| crystal | space group | method | calculated bandgap energy [eV] |
|---|---|---|---|
| VO(AsO4) | P21/c, No. 14 | GW (G0W0 from r2SCAN) | 4.4 |
| MgTi5N6 | C2/m, No. 12 | HSE | 0.0 |
| FrTiSe2 | C2/c, No. 15 | HSE | 1.9 |
| SrSnS2 | Cm, No. 8 | HSE | 0.8 |
| PtTeSe4 | C2/m, No. 12 | HSE | 0.1 |
| Hf3Mn2Pt | P4/mmm, No. 123 | r²SCAN | 0.0 |
| La3IrSn2 | Pnma, No. 62 | HSE | 0.0 |
| C10H7ClO | Pna21, No. 33 | HSE | 3.4 |
| BaIr2GaP | I4mm, No. 107 | HSE | 0.0 |
| Ca3AgC | P-1 | r²SCAN | 0.0 |
| Ni2Pt | C2/m, No. 12 | HSE | 0.0 |
| C28H14F10N4 | P-1, No. 2 | r2SCAN+rVV10 | 2.3 |